- HfZrNi2Si4 (Pm): DFT (LDA) E_f -0.7 eV atom⁻¹
- ordered Ba0.5Sr0.5HfO3 (P4/mmm), +2% axial strain along [110] at fixed cross-section: PET-OMAD-S+D3(BJ) (machine-learned potential) strain energy 5.084 meV/atom, stress along the uniaxial loading direction (positive for tension) 5.779 GPa
- WS3 (P6/mmm): DFT-r2SCAN electronic DOS in a window of about ±0.4 eV centered on the Fermi energy 0.484 states/eV per atom
- Ge5HfN8 (I-4): DFT-PBEsol (remark: doubtful: the cell is unstable against strain in DFT) C11 74.57 GPa, C12 319.0 GPa, C13 138.6 GPa, C33 191.9 GPa, C44 102.0 GPa
- Hf4Cr3N7 (C2/m): HSE03 maximum atom-resolved spin moment 3.284 Bohr magnetons
- Pb2AlNbO6 (P4/mmm): MACE-MPA-0 (machine-learned potential) (remark: without LO-TO splitting) ω_max(Γ) 655 cm^-1
- LaRhPb3 (I4mm): WC E_f -0.4 eV atom⁻¹
- Cu2HgSnS4 (I-42m): DFT-PBE (remark: doubtful: it includes the strain energy of another functional's geometry) E_f -0.3 eV atom⁻¹
- Fe2Co3Ag3 (P4mm): PET-OMat-S (machine-learned potential) atomic volume 14 Å^3/atom
- hexagonal InGaO3 (P63/mmc), -4.5% biaxial strain in the (11-20) plane, other dimensions held: PET-OMat-S (machine-learned potential) strain energy 62.19 meV/atom, mean in-plane stress σ_∥ (positive = tensile) -20.33 GPa
- Fe2PtNi9 (P4/mmm): MACE-MPA-0 (machine-learned potential) frequency of the lowest Γ-point optical mode (negative values denote imaginary frequencies) 91.31 cm^-1
- CaLa3As3S (P-6m2): DFT-PBEsol hole effective mass (harmonic mean over directions) 0.326 mₑ
- MnFe2Co (R-3m), [11-20] axis strained uniaxially by +2%: MEAM (force field) strain energy 1.999 meV/atom, stress along the uniaxial loading direction (positive for tension) 2.595 GPa
- ordered Sn0.5625Si0.4375 (Cmm2), (001) biaxial strain, ε = +0.8%: DFT-PBEsol lattice constant a 8.608 Å, lattice constant b 8.610 Å, unit cell dimension c 12.04 Å, mass per unit volume 4.709 g/cm³, ⟨d_NN⟩ 2.568 Å, shortest Sn nearest-neighbour distance 2.589 Å
- WSiC2 (P3m1): DFT-PBEsol Debye temperature (elastic) 532.0 K
- NbW2Mo3 (C2/m): PET-MAD-S 1.6 (machine-learned potential) isotropic shear modulus μ (Hill approximation) 95.68 GPa, Young's modulus (Voigt–Reuss–Hill average) 245.7 GPa, polycrystalline Poisson's ratio ν (Hill average) 0.284, polycrystalline longitudinal sound velocity 4.971 km s⁻¹, transverse elastic wave velocity in the polycrystal 2.731 km s⁻¹, Debye temperature (elastic) 358.6 K